Within hybrid DFT (HSE06), B1 Ni1 Ta1 [Pnma, No. 62] is found to have a calculated E_gap of 0.00 eV.
Mn1 Ni1 O4 Tc1 [Imma, No. 74] was studied in r2SCAN+U, where its theoretical density equals 5.75 g/cm³ and its formation energy with respect to competing phases equals -16 meV/atom.